{"compound": "a-InGaZnO₄ (cooling rate 270 K/ps)", "system": "In atom (with a share of the trapped electrons; neighbours O at 2.14, 2.24, 2.25 and 2.48 Å; nearest metal In at 2.86 Å; 1.78 Å from the defect) at an O vacancy holding one H (charge -1; as H on metal; the missing O was bonded to 2 In and 1 Ga; nearest metals In at 1.8 Å, Ga at 2.1 Å, In at 2.4 Å, In at 3.5 Å and Ga at 3.5 Å)", "method": "r2SCAN", "remark": "not checked against measurements; a learned potential made the glass; it may ionize in a larger cell; metals trap two of the electrons, and in HSE06 such forms are almost never as stable as charge +1; without the cell's charged background, about 0.2 eV higher per unit of positive charge; with the core hole its sign may differ", "initial-state In 1s binding-energy shift (relative to its element's mean in the defect-free film) [eV]": 0.05, "initial-state In 1s binding-energy shift (relative to the same atom without the defect) [eV]": 0.03}